Calculated properties

Within rMS-RPBEl, the Hf-Pt-Ag compound Hf4Pt3Ag (Pm) is found to have a V/N of 18.7 A^3/atom.